Simulation summary

crystal & symmetry & system & method & remark & result \\
\hline
Bi3SbO2S4 & Cm & at 3 GPa & r²SCAN & - & hole mass (harmonic mean over directions) 1.585 m_e \\
CI$_{3}$F$_{3}$Si & C2/m, #12 & - & vdW-DF-C09 & doubtful & hole mass (harmonic mean over directions) 1.708 m_e \\
Hg$_{2}$CrAl$_{3}$O$_{8}$ & R$\bar{3}$m, #166 & - & GGA-PBEsol & doubtful & hole mass (harmonic mean over directions) 5.858 m_e \\
Sr2GeO4 & Ama2 & - & GGA-PBEsol & - & hole mass (harmonic mean over directions) 0.999 m_e \\
LiNbO$_{2}$ & P6$_{3}$/mmc, #194 & +3% uniaxial deformation along [1$\bar{1}$00], cell otherwise fixed & r²SCAN & - & hole mass (harmonic mean over directions) 0.630 m_e; energy relative to the unstrained cell 11.03 meV/atom; uniaxial stress, positive in tension 12.33 GPa \\
C$_{10}$H$_{6}$Cl$_{6}$N$_{2}$O$_{2}$ & P$\bar{1}$, #2 & - & rVV10 & doubtful & hole mass (harmonic mean over directions) 4.883 m_e \\
Bi$_{2}$TlS$_{4}$Cl & C2/m, #12 & external pressure of 1.5 GPa & r²SCAN & - & hole mass (harmonic mean over directions) 0.687 m_e \\
Ba2CdF6 & I4/mmm & - & TASK & doubtful & hole mass (harmonic mean over directions) 1.637 m_e \\
Rb$_{2}$LaSbTe$_{3}$S & Pm, #6 & - & GGA-PBEsol & doubtful & hole mass (harmonic mean over directions) 0.724 m_e \\
K2Ca2SbBi & P4mm & - & SCAN+rVV10 & - & hole mass (harmonic mean over directions) 2.211 m_e \\
Sr$_{2}$SnS$_{3}$ & C2/c, #15 & - & r²SCAN & - & hole mass (harmonic mean over directions) 0.899 m_e; energy relative to the Immm order 0.264 meV/atom \\
KAlSe2 & C2/c & - & GGA-PBEsol & - & hole mass (harmonic mean over directions) 1.046 m_e \\